Benchmark for KCu4TeS2 (P4/mmm)

### Band gap
| source | value | notes |
|---|---|---|
| r²SCAN | 0.00 eV | calculated |
| lab | 0 eV | KCu4S3 type, metallic, no gap |